Q: What does LDA give for AlGaInSb₂As (Cc)?
A: The mixing enthalpy with respect to Cc InGaAlAs₃ and Cc InGaAlSb₃ is 6.349 meV per atom.